At the PBEsol + Boltzmann transport with a constant relaxation time level, Li2Ca in Fd-3m (r2SCAN structure) (remark: the same calculation in r2SCAN missed its lab check on Hall coefficients for a constant mean free path) shows an initial slope dρ_H/dB of the ordinary Hall resistivity at 295 K (negative if electron-like) of -1.69 ×10⁻¹⁰ m³/C.
At the r²SCAN+rVV10//rev-vdW-DF2 level, the reaction Ti(NH3)I* → Ti(NH2)(HI)* on N/Ti-terminated TiN(100) (remark: the same calculation in rev-vdW-DF2 missed its lab check; the barrier may be too low, as DFT didn't follow the whole path) shows an E_a from the adsorbed reactant of 2.56 eV.